Compound & Symmetry & System & Theory & Remark & Result \\
\hline
gas-phase ion-pair formation e⁻ + Si(OMe)3(OEt) → Si(OMe)3⁺ + OEt⁻ + e⁻ & - & - & B2GP-PLYP-D3(BJ)//ωB97X-D3(BJ) & not checked against measurements & thermochemical threshold energy at 0 K 9.68 eV \\
Ti & P6$_3$/mmc & randomly distributed H interstitials, c = 3.1/100 per lattice site, no phonons, direction-averaged & r2SCAN + Kubo-Greenwood on PBEsol geometries & not checked against measurements; the extrapolation to zero broadening is over 20% unsure; unreliable and perhaps mostly an artifact, as the method gives even the perfect crystal a sizable resistivity & residual resistivity 14.6 μΩ cm; residual resistivity per defect concentration 4.7 μΩ cm per % of sites \\
aqueous cleavage of the Si-Si bond of Si(SiH3)(PH2)(OH)-SiH3 (a cluster model of silicon with phosphorus) by F⁻ & - & explicit solvation by 3 further H2O, 1 mol dm⁻³ etchant, by an associative mechanism & DLPNO-CCSD(T)/CBS//B3LYP-D4 plus ωB97M-V/SMD solvation & this method missed its lab check; the change with temperature is unreliable & log10 of the Eyring rate per bond in s⁻¹ (80 °C, 1 mol/L of etchant) 0.7 \\
w-Al$_{0.67}$Sc$_{0.33}$N:(Zn,O) with Zn substituting 2.08% of cations and O substituting 2.08% of anions & - & fully relaxed, single Al$_{31}$Sc$_{16}$ZnN$_{47}$O SQS, single domain & LDA & not checked against measurements & elastic constant C11 307 GPa; elastic constant C12 161 GPa; elastic constant C13 141 GPa; elastic constant C33 174 GPa; elastic constant C44 100 GPa \\